Calculated properties

Crystal & Space group & Case & observed & Method & Result \\
\hline
Sr2FeO3F & P4/nmm & N substituting for O (next to 1 Fe), 8.33% N & - & PBE & total magnetization of the cell 15.84 μB; largest local spin magnetic moment μ$_{spin}$ 3.588 μB \\
Hf$_{3}$S$_{4}$Se$_{2}$ & #12 & - & - & PET-OMat-S+D3(BJ) (machine-learned potential) & formation enthalpy -1.58 eV/atom \\
BiSb$_{3}$Te$_{3}$Se$_{3}$ & - & isolated sheet & - & PBEsol & mean distance to the closest neighbouring atom 2.869 Å; thickness excluding van der Waals radii 7.555 Å; lattice parameter a 4.143 Å; b-axis lattice constant 7.144 Å; average distance from Te to its 3 nearest neighbors 3.022 Å; average distance from Se to its 3 nearest neighbors 2.881 Å \\
zinc-blende HgTe & - & (1 1 0) surface plane, film 9.2 angstroms in thickness & bulk HgTe (F-43m): band gap = 0.0 eV (300 K) & HSEsol & computed electronic band gap 1.21 eV \\
HfSnS2Se2 & Pm & - & - & PBE+D3(BJ) & cell volume per atom 23.9 Å³/atom \\
ordered Rb$_{0.75}$Na$_{0.25}$MgF$_{3}$ & #229 & Cu$_{i}$[0] center, 40-atom cell, chemical potentials of the pure elements & - & MACE-MPA-0 (machine-learned potential) & energy of formation 3.87 eV \\
Ni$_{4}$MoTi & #12 & (1 1 0) surface plane, film 10.1 angstroms in thickness & - & PBEsol & near-Fermi-level density of states (DOS, window half-width ≈ 0.2 eV) 0.835 states/eV per atom \\
3C-GeC & - & - & - & PBE0 & computed electronic band gap 3.32 eV \\
C15 CaAl2 & Fd-3m & Cd substituting for Al, 1 in 32 & - & PET-OMat-S (machine-learned potential) & substitutional energy 0.24 eV \\
wurtzite AlP & #186 & (10$\bar{1}$0) surface plane, film 13.5 angstroms in thickness & - & PBE & mean distance to the closest neighbouring atom 2.346 Å; distance between the top and bottom atomic planes of the slab 11.62 Å; shortest interatomic distance 2.262 Å \\
zinc-blende ZnS & F-43m & neutral S vacancy, 32-atom cell, S-rich & - & SevenNet-0 (machine-learned potential) & energy of formation 3.64 eV \\
ordered RbBSe$_{2.25}$S$_{0.75}$ & #1 & - & - & r²SCAN & nearest-neighbor distance averaged over S atoms 1.892 Å \\